tetragonal Nb5Ge3: theory against experiment

Density: experiment: 8.55 g/cm³ (W5Si3 type, X-ray density) | calculated: PBEsol 8.68 g/cm³; PBE 8.37 g/cm³; MS2 8.64 g/cm³; r2SCAN 8.5 g/cm³; r2SCAN+rVV10 8.49 g/cm³
Lattice constant c: experiment: 5.152 Å (α, Mo5Si3 type); 5.135 Å (tetragonal, X-ray diffraction); 5.15 Å (W5Si3 type, phase composition given as NbGe0.54); 5.136 Å (W5Si3 type) | calculated: B3LYP 5.189 Å; LAK 5.197 Å; MS2 5.106 Å; PBE0 5.12 Å; SCAN 5.114 Å; r2SCAN+D3 5.105 Å; optB88-vdW 5.161 Å; HSE06+D3 5.026 Å; HSE06 5.094 Å; PBEsol 5.099 Å; PBE 5.165 Å; revPBE+D3 5.053 Å; LDA 5.061 Å; r2SCAN+rVV10 5.122 Å
Resistivity at 300 K: experiment: 118.2 μΩ cm (α, 298 K) | calculated: r2SCAN 34 μΩ cm